DFT results

tetragonal Zr₃HfO₈ (I4̄2m, No. 121), interstitial Hf by HSE06 (remark: further charges may be stable) -> transition level above valence band (+4/+3) 3.86 eV, transition level below conduction band (+4/+3) 1.98 eV, transition level above valence band (+3/+2) 4.00 eV, transition level below conduction band (+3/+2) 1.84 eV, transition level above valence band (+2/+1) 4.44 eV, transition level below conduction band (+2/+1) 1.40 eV
orthorhombic CuGeO3 (Pmma) by r²SCAN+rVV10 -> energy of formation -1.40 eV/atom